DFT results

Task: estimate the B3LYP-D4/C-PCM with no outer waters result for La(C10H12N2O8)(H2O)3⁻ (aq) (roughly capped square antiprismatic, singlet, ligand bound by 2 amine N and 4 carboxyl O; ligand, in any protonation state: ethylenediaminetetraacetate).
Answer: shortest La–O(carboxyl) bond length 2.476 angstrom, largest distance from La to a coordinated carboxyl O atom 2.612 angstrom, La–N(amine) distance 2.840 angstrom, shortest La–O(aqua) bond length 2.738 angstrom and La–H2O bond length (max) 2.877 angstrom